compound, space group, method, magnetic moment per atom [μB/atom]
cubic Pt2Sc2O7, Fd-3m, r²SCAN, 0.00